DFT results

Formula; Space group; System; Theory; Calculated band gap [eV]
HfSn4S9Se; #8; free-standing 2D crystal, 1 layer; DFT (LDA); 0.41